Calculations on the gas-phase silylation Ru(acac)2(CO)2 + SiH2Cl2 → Ru(SiHCl2)(acac)(CO)2 + Hacac (Hacac: acetylacetone (enol), acac: acetylacetonate) with PBE0-D3(BJ)//ωB97X-D3(BJ) (remark: not checked against measurements) yield a reaction enthalpy at 298 K of -34.3 kJ/mol.
With PBE0-D3(BJ)//ωB97X-D3(BJ), we obtain for the gas-phase reaction MoO2(acac)2 + SiH(NH2)3 → MoH(O)(OSi(NH2)3)(acac)2 (second reactant: a molecular model of a hydride on nitride; surface modeled: silicon nitride; acac: acetylacetonate) (remark: not checked against measurements; a species has a lower, rearranged form) a reaction enthalpy at 298 K of -37.3 kJ/mol.
With r2SCAN-D4//ωB97X-D3(BJ), we obtain for the gas-phase abstraction Rh(EtCp)(chd) + CH3 → Rh(cyclo[CH2CHCHCHCHCH])(EtCp) + CH4 (chd: 1,3-cyclohexadiene) (remark: the same calculation in ωB97M-V missed its lab check on transition metals' reaction enthalpies) a reaction enthalpy at 298 K of -87.8 kJ/mol.
With PW6B95-D3(BJ)//ωB97X-D3(BJ), we obtain for the gas-phase proton-transfer reaction WCl5 + PH3 → W(PH2)Cl4 + HCl (remark: the same calculation in ωB97M-V missed its lab check on transition metals' reaction enthalpies; strong spin-orbit coupling is left out) a reaction enthalpy at 298 K of 30.6 kJ/mol.
Calculations on the gas-phase protolysis SiH(CH3)3 + PH3 → CH3SiH(CH3)PH2 + CH4 with PW6B95-D3(BJ)//ωB97X-D3(BJ) yield a reaction enthalpy at 298 K of -25.2 kJ/mol.
Calculations on the protolytic cleavage of a ligand from IrCl(CO)3 by (CH3)2NNH2 yielding Ir(CH3N(CH3)NH)(CO)3 and HCl in the gas phase with PBE0-D3(BJ)//ωB97X-D3(BJ) (remark: the same calculation in ωB97M-V missed its lab check on transition metals' reaction enthalpies) yield a reaction enthalpy at 298 K of 71.0 kJ/mol.
With r2SCAN-D4//ωB97X-D3(BJ), we obtain for the abstraction GeH4(g) + NH2(g) → GeH3(g) + NH3(g) a reaction enthalpy at 298 K of -83.5 kJ/mol.
With PW6B95-D3(BJ)//ωB97X-D3(BJ), we obtain for the gas-phase protolysis SiH(N(CH3)2)3 + N2H4 → SiH(N(CH3)2)2(NHNH2) + HN(CH3)2 a reaction enthalpy at 298 K of -0.1 kJ/mol.
With CCSD(T)//ωB97X-D3(BJ), we obtain for the gas-phase proton-transfer reaction Al(C2H5)2(OH) + H2O → Al(C2H5)(OH)2 + C2H6 a reaction enthalpy at 298 K of -151.5 kJ/mol.
With CCSD(T)//ωB97X-D3(BJ), we obtain for the CrO2Cl2 + SiH3N(CH3)2 → CrO2(N(CH3)2)Cl + SiH3Cl metathesis in the gas phase (remark: not checked against measurements) a reaction enthalpy at 298 K of -78.9 kJ/mol.
Calculations on the gas-phase proton-transfer reaction MoCl4 + HBr → MoBrCl3 + HCl with r2SCAN-D4//ωB97X-D3(BJ) (remark: the same calculation in ωB97M-V missed its lab check on transition metals' reaction enthalpies) yield a reaction enthalpy at 298 K of -6.3 kJ/mol.
Calculations on the gas-phase protolysis Rh(MeCp)(chd) + PH3 → Rh(PH2)(chd) + MeCpH (MeCpH: 1-methylcyclopentadiene, chd: 1,3-cyclohexadiene) with ωB97M-V//ωB97X-D3(BJ) (remark: this method missed its lab check on transition metals' reaction enthalpies) yield a reaction enthalpy at 298 K of 177.6 kJ/mol, a Gibbs energy of reaction at 100 °C and 1 bar of 158.6 kJ/mol, a Gibbs energy of reaction at 200 °C and 1 bar of 153.2 kJ/mol, a Gibbs energy of reaction at 300 °C and 1 bar of 147.7 kJ/mol and a Gibbs energy of reaction at 400 °C and 1 bar of 142.2 kJ/mol.
With PBE0-D3(BJ)//ωB97X-D3(BJ), we obtain for the gas-phase protolysis Rh(EtCp)(CO)2 + HCOOH → Rh(HCOO)(CO)2 + EtCpH (EtCpH: 1-ethylcyclopentadiene) (remark: the same calculation in ωB97M-V missed its lab check on transition metals' reaction enthalpies) a reaction enthalpy at 298 K of 74.0 kJ/mol.
With PBE0-D3(BJ)//ωB97X-D3(BJ), we obtain for the gas-phase proton-transfer reaction BCl3 + CH3C(O)OH → BCl2OC(CH3)(O) + HCl a reaction enthalpy at 298 K of -11.7 kJ/mol.
Calculations on the gas-phase abstraction Ir(EtCp)(CO)2 + CH3 → Ir(cyclo[C(CH2CH2)CHCHCHCH])(CO)2 + CH4 with ωB97M-V//ωB97X-D3(BJ) (remark: this method missed its lab check on transition metals' reaction enthalpies) yield a reaction enthalpy at 298 K of -15.1 kJ/mol, a Gibbs energy of reaction at 100 °C and 1 bar of -14.8 kJ/mol, a Gibbs energy of reaction at 200 °C and 1 bar of -14.8 kJ/mol, a Gibbs energy of reaction at 300 °C and 1 bar of -14.8 kJ/mol and a Gibbs energy of reaction at 400 °C and 1 bar of -14.8 kJ/mol.
With ωB97M-V//ωB97X-D3(BJ), we obtain for the gas-phase ligand exchange CrO2Cl2 + SiH(CH3)3 → CrH(O)2Cl + SiCl(CH3)3 (remark: not checked against measurements; a species has a lower, rearranged form) a reaction enthalpy at 298 K of -42.5 kJ/mol, a Gibbs energy of reaction at 100 °C and 1 bar of -46.3 kJ/mol, a Gibbs energy of reaction at 200 °C and 1 bar of -47.4 kJ/mol, a Gibbs energy of reaction at 300 °C and 1 bar of -48.5 kJ/mol and a Gibbs energy of reaction at 400 °C and 1 bar of -49.7 kJ/mol.
With ωB97M-V//ωB97X-D3(BJ), we obtain for the oxo-transfer reaction RuCl4 + N2O → RuOCl4 + N2 in the gas phase (remark: this method missed its lab check on transition metals' reaction enthalpies; a ground state's spin is unsure) a reaction enthalpy at 298 K of -118.3 kJ/mol, a Gibbs energy of reaction at 100 °C and 1 bar of -112.0 kJ/mol, a Gibbs energy of reaction at 200 °C and 1 bar of -111.2 kJ/mol, a Gibbs energy of reaction at 300 °C and 1 bar of -110.6 kJ/mol and a Gibbs energy of reaction at 400 °C and 1 bar of -110.2 kJ/mol.
Calculations on the gas-phase oxidative addition TaHCp2 + CH3OH → TaH2(CH3O)Cp2 with ωB97M-V//ωB97X-D3(BJ) (remark: this method missed its lab check on transition metals' reaction enthalpies; strong spin-orbit coupling is left out; the path may end in a higher isomer of the product) yield a reaction enthalpy at 298 K of -135.7 kJ/mol, a Gibbs energy of reaction at 100 °C and 1 bar of -68.3 kJ/mol, a Gibbs energy of reaction at 200 °C and 1 bar of -50.0 kJ/mol, a Gibbs energy of reaction at 300 °C and 1 bar of -31.8 kJ/mol and a Gibbs energy of reaction at 400 °C and 1 bar of -13.6 kJ/mol.
With r2SCAN-D4//ωB97X-D3(BJ), we obtain for the gas-phase formation of SiH2(OCH3)2 and BH2OCH3 from SiH(OCH3)3 and BH3 via ligand exchange (remark: not checked against measurements) a reaction enthalpy at 298 K of -37.5 kJ/mol.
Calculations on the gas-phase proton-transfer reaction SiBrI3 + HI → SiI4 + HBr with r2SCAN-D4//ωB97X-D3(BJ) yield a reaction enthalpy at 298 K of 9.8 kJ/mol.
With r2SCAN-D4//ωB97X-D3(BJ), we obtain for the gas-phase abstraction Ru(EtCp)2 + F → Ru(cyclo[C(CH2CH2)CHCHCHCH])(EtCp) + HF (remark: the same calculation in ωB97M-V missed its lab check on transition metals' reaction enthalpies) a reaction enthalpy at 298 K of -154.2 kJ/mol.
With PW6B95-D3(BJ)//ωB97X-D3(BJ), we obtain for the gas-phase proton-transfer reaction WF6 + CH3CH2OH → W(CH3CH2O)F5 + HF (remark: the same calculation in ωB97M-V missed its lab check on transition metals' reaction enthalpies) a reaction enthalpy at 298 K of -26.4 kJ/mol.
Calculations on the gas-phase reaction of Pt(PF3)3 with CH4 giving the oxidative-addition product PtH(CH3)(PF3)3 with r2SCAN-D4//ωB97X-D3(BJ) (remark: the same calculation in ωB97M-V missed its lab check on transition metals' reaction enthalpies; the path may end in a higher isomer of the product) yield a reaction enthalpy at 298 K of 62.2 kJ/mol.
Calculations on the gas-phase reaction Hf(CH3O)3Cp + SiH(OSiH3)3 → Hf(Si(OSiH3)3)(CH3O)3 + CpH (second reactant: a molecular model of a hydride; surface modeled: silica) with PBE0-D3(BJ)//ωB97X-D3(BJ) (remark: not checked against measurements) yield a reaction enthalpy at 298 K of 168.2 kJ/mol.
With r2SCAN-D4//ωB97X-D3(BJ), we obtain for the gas-phase ligand exchange between Ta(N(CH3)2)5 and Si2H6 yielding TaH(N(CH3)2)4 and CH3N(CH3)SiH2SiH3 (remark: not checked against measurements) a reaction enthalpy at 298 K of 29.2 kJ/mol.
With r2SCAN-D4//ωB97X-D3(BJ), we obtain for the protolytic cleavage of a ligand from RhF6 by (CH3)2NNH2 yielding Rh(CH3N(CH3)NH)F5 and HF in the gas phase (remark: the same calculation in ωB97M-V missed its lab check on transition metals' reaction enthalpies; a species has a lower, rearranged form) a reaction enthalpy at 298 K of -296.7 kJ/mol.
With ωB97M-V//ωB97X-D3(BJ), we obtain for SiH2I2 + SiH2Cl2 → SiH2ISiHCl2 + HI (silylation, gas phase) (remark: not checked against measurements) a reaction enthalpy at 298 K of 77.1 kJ/mol, a Gibbs energy of reaction at 100 °C and 1 bar of 79.5 kJ/mol, a Gibbs energy of reaction at 200 °C and 1 bar of 80.5 kJ/mol, a Gibbs energy of reaction at 300 °C and 1 bar of 81.5 kJ/mol and a Gibbs energy of reaction at 400 °C and 1 bar of 82.4 kJ/mol.
Calculations on the abstraction VOCl3(g) + CH3(g) → VOCl2(g) + CH3Cl(g) with PBE0-D3(BJ)//ωB97X-D3(BJ) (remark: the same calculation in ωB97M-V missed its lab check on transition metals' reaction enthalpies) yield a reaction enthalpy at 298 K of -42.5 kJ/mol.
With CCSD(T)//ωB97X-D3(BJ), we obtain for the gas-phase protolysis Ta(CH3)3Cl2 + N2H4 → Ta(NH2NH)(CH3)2Cl2 + CH4 (remark: the same calculation in ωB97M-V missed its lab check on transition metals' reaction enthalpies) a reaction enthalpy at 298 K of -164.9 kJ/mol.
Calculations on the gas-phase oxidative addition Ru(CH2CHCH2)2 + SiH2Cl2 → Ru(CH2CHCH2)2(SiH2Cl)Cl with ωB97M-V//ωB97X-D3(BJ) (remark: this method missed its lab check on transition metals' reaction enthalpies; a species has a lower, rearranged form) yield a reaction enthalpy at 298 K of -112.2 kJ/mol, a Gibbs energy of reaction at 100 °C and 1 bar of -43.0 kJ/mol, a Gibbs energy of reaction at 200 °C and 1 bar of -24.3 kJ/mol, a Gibbs energy of reaction at 300 °C and 1 bar of -5.8 kJ/mol and a Gibbs energy of reaction at 400 °C and 1 bar of 12.5 kJ/mol.
With ωB97M-V//ωB97X-D3(BJ), we obtain for the gas-phase proton-transfer reaction SiBr4 + (CH3)2NNH2 → SiBr3NHN(CH3)2 + HBr a reaction enthalpy at 298 K of -2.0 kJ/mol, a Gibbs energy of reaction at 100 °C and 1 bar of 3.8 kJ/mol, a Gibbs energy of reaction at 200 °C and 1 bar of 5.9 kJ/mol, a Gibbs energy of reaction at 300 °C and 1 bar of 7.9 kJ/mol and a Gibbs energy of reaction at 400 °C and 1 bar of 9.9 kJ/mol.
Calculations on the gas-phase proton-transfer reaction Ti(CH3O)2Cl2 + CH3OH → Ti(CH3O)3Cl + HCl with PW6B95-D3(BJ)//ωB97X-D3(BJ) (remark: the same calculation in ωB97M-V missed its lab check on transition metals' reaction enthalpies) yield a reaction enthalpy at 298 K of 17.0 kJ/mol.